Calculated properties

Zr replacing Hg (Zr_Hg) in stannite SnHgCu₂Te₄ (1 in 4) was studied in HSE06, where its theoretical gap between filled and empty levels equals 0.000 eV and its net spin moment of the cell equals 0.000 μB.
Within mBJ, SnAu₂BaSeS₃ [P1] is found to have a hole mass (harmonic mean over directions) of 0.732 m_e.
Within LDA, a 2D slab of TlLiCl₄ [C2/m] (3 layers) is found to have an ionization energy of 7.99 eV.
Within r2SCAN, Li replacing Ti (Li_Ti) (12-fold site) in Ti₅Se₄ [I4/m] (1 in 15) is found to have a density of states within about 0.4 eV of the Fermi level of 0.697 states/eV per atom.
A neutral He interstitial (Heᵢ) in SrAs [P6̄m2] (32-atom cell, As-rich) was studied in HSE06 (remark: doubtful: it includes the strain energy of another functional's geometry), where its defect formation energy equals 0.40 eV.
Within PBEsol, a (112̄0)-oriented ZrHfO surface [P3m1] (4.8 Å film) is found to have a theoretical band gap of 0.00 eV.
Within WC, a (1 1 0)-oriented Rh₄Mo surface [I4/m] (12.8 Å film) (remark: doubtful: it includes the strain energy of another functional's geometry) is found to have a surface energy of 2.88 J/m2.
Po replacing Te (Po_Te) (site 2 of 2) in Sn₆S₂SeTe₃ [C2/m] (1 in 9) was studied in HSE06, where its theoretical gap between filled and empty levels equals 0.000 eV.
Within r2SCAN+D3(BJ), a 2D slab of SnPdSe₄ [P2/m] (3 layers) is found to have an electron affinity of 5.26 eV.
Within HSE06, Cr replacing vanadium (Cr_V) in VLi₃OF₅ [P1] (1 in 4) is found to have a theoretical gap between filled and empty levels of 2.866 eV, a net spin moment of the cell of 5 μB and a largest spin moment on one atom of 1.819 μB.
a (0 1 0)-oriented Zn₂MgS₃ surface [Imm2] (17.4 Å film) was studied in sX-LDA (remark: doubtful: it includes the strain energy of another functional's geometry), where its surface energy equals 0.62 J/m2.
AlMo₂W [Fm3̄m] was studied in r2SCAN, where its lattice constant a equals 6.274 Å.